Calculated properties

amorphous InGaZnO4 with a low mass density of 5.24 g cm⁻³, O atom (bonded to 2 In and 2 Ga; to 1 In and 2 Ga without the defect; 2.70 Å from the defect) at an O vacancy holding one H (charge -1; as H on metal; the missing O was bonded to 2 Ga and 1 Zn; nearest metals Zn at 1.5 Å, Ga at 1.7 Å, Ga at 2.1 Å, In at 3.3 Å and In at 3.8 Å) by HSE06 on r²SCAN geometries (remark: such values missed their lab check; a learned potential made the glass; metals trap two of the electrons, and in HSE06 such forms are almost never as stable as charge +1) → ¹⁷O C_Q -3.02 MHz